Calculations on Ruddlesden-Popper Ti$_3$Ca$_4$O$_{10}$ with r2SCAN+rVV10 yield a D$_{calc}$ of 3.91 g/cm3, an energy relative to the most stable decomposition products of 8 meV atom⁻¹ and an E$_{coh}$ of 6.54 eV/atom.
With r2SCAN, we obtain for zinc tantalum oxide (Zn$_3$Ta$_2$O$_8$) in C2/c, #15 a D$_{calc}$ of 7.16 g/cm3, an energy relative to the most stable decomposition products of -1 meV atom⁻¹ and an E$_{coh}$ of 5.75 eV/atom.
Calculations on KRbCO$_3$ in C2/c, #15 with r2SCAN yield a D$_{calc}$ of 3.12 g/cm3, an energy relative to the most stable decomposition products of -8 meV atom⁻¹ and an E$_{coh}$ of 4.85 eV/atom.
Calculations on scandium technetium silicide (Sc$_2$TcSi$_2$) in C2/m, #12 with r2SCAN yield a D$_{calc}$ of 4.63 g/cm3, an energy relative to the most stable decomposition products of 16 meV atom⁻¹, an E$_{coh}$ of 5.53 eV/atom and a Fermi-level density of states of 0.45 per eV per atom.
With HSE06, we obtain for thulium platinum telluride (Tm$_5$Pt$_2$Te$_2$) in Cmce, #64 a D$_{calc}$ of 10.92 g/cm3 and an energy relative to the most stable decomposition products of -13 meV atom⁻¹.
With r2SCAN, we obtain for wolframite InTaO4 in P2/c a D$_{calc}$ of 8.22 g/cm3, an energy relative to the most stable decomposition products of -59 meV atom⁻¹ and an E$_{coh}$ of 6.22 eV/atom.
With r2SCAN, we obtain for hexagonal TaSi$_2$ a D$_{calc}$ of 9.12 g/cm3, an energy relative to the most stable decomposition products of -99 meV atom⁻¹, an E$_{coh}$ of 6.20 eV/atom and a Fermi-level density of states of 0.31 per eV per atom. In experiments on it, the density is 9.2 g/cm³.
With r2SCAN+rVV10, we obtain for CaSn2Sb2 in Cmcm a D$_{calc}$ of 5.71 g/cm3, an energy relative to the most stable decomposition products of 75 meV atom⁻¹, an E$_{coh}$ of 3.34 eV/atom and a Fermi-level density of states of 0.20 per eV per atom.
With r2SCAN, we obtain for rorisite (CaClF) a D$_{calc}$ of 3.06 g/cm3, an energy relative to the most stable decomposition products of -28 meV atom⁻¹ and an E$_{coh}$ of 4.94 eV/atom.
With r2SCAN, we obtain for zirconium tungsten nitride (Zr$_3$WN$_6$) in Cmc2$_1$, #36 a D$_{calc}$ of 7.19 g/cm3, an energy relative to the most stable decomposition products of -11 meV atom⁻¹ and an E$_{coh}$ of 6.79 eV/atom.
Calculations on gamma-Nb$_4$N$_3$ with r2SCAN yield a D$_{calc}$ of 8.25 g/cm3, an energy relative to the most stable decomposition products of 80 meV atom⁻¹, an E$_{coh}$ of 6.86 eV/atom and a Fermi-level density of states of 0.35 per eV per atom. Measurements on NbN0.75 (alloy, γ, I4/mmm) find a density of 8.32 g/cm³ (pycnometric).
With r2SCAN, we obtain for the Mn-Rh compound Mn$_2$Rh in I4/mmm, #139 a D$_{calc}$ of 8.36 g/cm3, an energy relative to the most stable decomposition products of -41 meV atom⁻¹, an E$_{coh}$ of 4.37 eV/atom and a Fermi-level density of states of 0.20 per eV per atom.
With r2SCAN, we obtain for calcium silver silicide (Ca$_2$AgSi$_3$) in Fmmm, #69 a D$_{calc}$ of 3.51 g/cm3, an energy relative to the most stable decomposition products of -78 meV atom⁻¹, an E$_{coh}$ of 4.02 eV/atom and a Fermi-level density of states of 0.13 per eV per atom.
Calculations on zirconium cobalt antimonide (Zr$_5$CoSb$_3$) in P6$_3$/mcm, #193 with r2SCAN yield a D$_{calc}$ of 7.85 g/cm3, an energy relative to the most stable decomposition products of 17 meV atom⁻¹, an E$_{coh}$ of 5.27 eV/atom and a Fermi-level density of states of 0.53 per eV per atom.
Calculations on L12 Ga$_3$Lu with r2SCAN yield a D$_{calc}$ of 8.84 g/cm3, an energy relative to the most stable decomposition products of -25 meV atom⁻¹, an E$_{coh}$ of 3.71 eV/atom and a Fermi-level density of states of 0.41 per eV per atom.
Calculations on HgZnSi2P4 in I-4 with r2SCAN yield a D$_{calc}$ of 4.63 g/cm3, an energy relative to the most stable decomposition products of 7 meV atom⁻¹ and an E$_{coh}$ of 3.36 eV/atom.